First-principles data

[MACE-MPA-0 (machine-learned potential)] Pd2Fe3 [No. 166]: C44 = 43.96 GPa